SrAs2SeS3 in P1 | r²SCAN | static dielectric constant: 17.6